Compound	Space group	Method	Result
K3U4O12	C2/m	r2SCAN+U	calculated lowest direct bandgap 1.45 eV
Tl2Cd2Te3	Cmc2_1	r2SCAN+rVV10	mean atomic volume 34.2 Å³ per atom